Simulation summary

AgBI4 (space group No. 9), anion: I by r2SCAN+rVV10 -> reaction energy for hydrolysis to HI -0.91 eV per H₂O
Cs3W2I9 (space group No. 160), anion: I by r2SCAN+rVV10 -> reaction energy for hydrolysis to HI 0.43 eV per H₂O